Simulation summary

| Formula | Space group | Case | Functional | Mean atomic volume [Å³ per atom] |
|---|---|---|---|---|
| Hf1 N3 Nb1 Ti1 | #107 | uniaxially strained by +1% along [110] | SevenNet-l3i5 (machine-learned potential) | 10.9 |
| Br1 Ge4 I1 P2 | #8 | - | PET-MAD-S 1.6 (machine-learned potential) | 23.6 |
| Mg3ZnS3Se | Pmm2 | -3% biaxial strain in the (001) plane | GGA-PBEsol | 22.0 |
| Cu3Al | Pmmn | - | r²SCAN | 12.1 |